First-principles data

crystal  symmetry  functional  result
β-GdH2  -  r2SCAN  gadolinium 5d occupation number per atom 2.1; Gd 5d-band center vs. E_F (occupied states) -3.14 eV; gadolinium 4f occupation number per atom 7.0; Gd 4f-band center vs. E_F (occupied states) -5.54 eV; hydrogen 1s occupation number per atom 1.1; H 1s-band center vs. E_F (occupied states) -4.89 eV
orthorhombic C4H8Cl4O2Te  Cmcm, No. 63  r²SCAN+rVV10  tellurium 5s occupation number per atom 1.9; tellurium 5s band centre (filled states only, valence band top at zero) -10.88 eV; tellurium 5p occupation number per atom 2.1; tellurium 5p band centre (filled states only, valence band top at zero) -4.70 eV; chlorine 3p occupation number per atom 5.4; chlorine 3p band centre (filled states only, valence band top at zero) -2.10 eV
BaCaBiSbO6  P222  r2SCAN  antimony 5s occupation number per atom 0.7; antimony 5s band centre (filled states only, valence band top at zero) -8.22 eV; antimony 5p occupation number per atom 1.1; antimony 5p band centre (filled states only, valence band top at zero) -4.92 eV; oxygen 2p occupation number per atom 5.2; oxygen 2p band centre (filled states only, valence band top at zero) -2.67 eV
tetragonal Sc5AuZn4  P4/mmm, No. 123  r2SCAN  scandium 3d occupation number per atom 2.1; Sc 3d-band center vs. E_F (occupied states) -1.72 eV; gold 5d occupation number per atom 9.6; Au 5d-band center vs. E_F (occupied states) -5.25 eV; zinc 3d occupation number per atom 9.9; Zn 3d-band center vs. E_F (occupied states) -7.26 eV
trigonal LiAc6Si2S14  P3, No. 143  r²SCAN+rVV10  actinium 6d occupation number per atom 1.8; actinium 5f occupation number per atom 0.5; Ac 5f-band center vs. E_F (occupied states) -2.40 eV; silicon 3p occupation number per atom 2.2; sulfur 3p occupation number per atom 4.6; S 3p-band center vs. E_F (occupied states) -1.74 eV
cubic Na3PaF8  Pm-3m, No. 221  r2SCAN  protactinium 6d occupation number per atom 1.3; protactinium 6d band centre (filled states only, valence band top at zero) -2.75 eV; protactinium 5f occupation number per atom 1.3; protactinium 5f band centre (filled states only, valence band top at zero) -1.62 eV; fluorine 2p occupation number per atom 5.5; fluorine 2p band centre (filled states only, valence band top at zero) -1.43 eV
triclinic GaPSeS3  P1, No. 1  r2SCAN  gallium 4s occupation number per atom 1.0; gallium 4s band centre (filled states only, valence band top at zero) -7.50 eV; gallium 4p occupation number per atom 1.7; phosphorus 3p occupation number per atom 2.9; selenium 4p occupation number per atom 4.3; selenium 4p band centre (filled states only, valence band top at zero) -2.05 eV
Ca2CdSbP  Cmc21  r²SCAN+rVV10  cadmium 4d occupation number per atom 10; cadmium 4d band centre (filled states only, valence band top at zero) -9.30 eV; antimony 5s occupation number per atom 1.8; antimony 5s band centre (filled states only, valence band top at zero) -9.25 eV; antimony 5p occupation number per atom 4.8; antimony 5p band centre (filled states only, valence band top at zero) -2.15 eV